First-principles data

When CrMo3B4 [Cm, monoclinic] is calculated with RPA@r2SCAN, the heat of formation is -0.48 eV per atom.